{"compound": "Cs2N3Br", "space_group": "#127", "system": "(1 0 0) surface, 6.3 Å thick", "method": "r²SCAN", "surface energy [J/m2]": 0.2}
{"compound": "In4NPAs2", "space_group": "#25", "system": "Si-on-P substitution (SiP), substituted fraction x = 1/4", "method": "LDA", "remark": "doubtful: it includes the strain energy of another functional's geometry", "substitution energy [eV]": 1.5}
{"compound": "sodium rhenium fluoride NaReF6", "space_group": "#225", "system": "(0 0 1) surface, 8.4 Å thick", "method": "LDA", "remark": "doubtful: it includes the strain energy of another functional's geometry", "surface energy [J/m2]": 0.2}
{"compound": "D03-ordered Fe3Al", "system": "Sb-on-Fe substitution (SbFe) (next to 8 Fe), substituted fraction x = 1/24", "method": "PET-OMat-S (machine-learned potential)", "substitution energy [eV]": 1.0}